{"compound": "Fe₅Co₃", "space_group": "Im3̄m, no. 229", "method": "derived from the RPA on formation and cohesion (on r2SCAN's orbitals)", "mass-specific heat of formation −ΔH_f/m from the RPA [kJ/g]": 0.239}
{"compound": "Cu4MnSe4", "space_group": "I-42m", "method": "derived from the RPA on formation and cohesion (on r2SCAN's orbitals)", "mass-specific heat of formation −ΔH_f/m from the RPA [kJ/g]": 0.449}
{"compound": "Zn5SeS4", "space_group": "I-4m2", "method": "derived from the RPA on formation and cohesion (on r2SCAN's orbitals)", "mass-specific heat of formation −ΔH_f/m from the RPA [kJ/g]": 1.798}
{"compound": "Zr₃S₄", "space_group": "Cmmm, no. 65", "method": "derived from the RPA on formation and cohesion (on r2SCAN's orbitals)", "mass-specific heat of formation −ΔH_f/m from the RPA [kJ/g]": 2.955}